DFT results

According to SOGGA11, AgAlCuIr (F-43m, #216) has a lowest zone-center optical phonon frequency (negative if imaginary) of 118.5 cm⁻¹.

According to r2SCAN, FH2K2Rb (I4/mmm, #139) (-0.75% (001) biaxial strain) has a lowest zone-center optical phonon frequency (negative if imaginary) of 58.97 cm⁻¹, an average ε∞ of 2.399, a mean long-wavelength refractive index of 1.549 and an optical anisotropy Δn (ne − no) of 0.004.

At the PBEsol level, RuNi2Cu (P-6m2) shows a lowest zone-center optical phonon frequency (negative if imaginary) of 99.27 cm⁻¹, an e-ph resistivity at room temperature (I ∥ ab) of 9.170 micro-ohm cm, a phonon contribution to the c-axis resistivity at room temperature of 9.017 micro-ohm cm, an electron-phonon interaction constant lambda of 0.267 and an electron mean free path at room temperature of 7.920 nm.

According to MACE-MPA-0 (machine-learned potential), Ti2Ge2O7 (C2/m) (on the lattice of Ti2Si2O7) has a lowest zone-center optical phonon frequency (negative if imaginary) of -139.9 cm⁻¹.

According to SevenNet-0+D3(BJ) (machine-learned potential), alpha-F2Kr (P = 2 GPa) has a lowest zone-center optical phonon frequency (negative if imaginary) of 63.98 cm⁻¹.

At the PBEsol level, Au2NiSi (I4/mmm, #139) shows a lowest zone-center optical phonon frequency (negative if imaginary) of -28.81 cm⁻¹.

According to HSE12s, PdRh2Zn3 (P4/mmm, #123) has a lowest zone-center optical phonon frequency (negative if imaginary) of 102.5 cm⁻¹.

At the PBEsol level, MgGeN2 (P63/mmc) (on the lattice of FeGeN2) shows a lowest zone-center optical phonon frequency (negative if imaginary) of -67.75 cm⁻¹.